Calculated properties

When Cu in fcc Al: grain-boundary diffusion, Σ9 (221)[1-10] symmetric tilt is calculated with PBEsol (remark: the same calculation in r2SCAN missed its lab check), the E$_{seg}$ relative to the most stable bulk Al site (negative = bound) is -0.40 eV.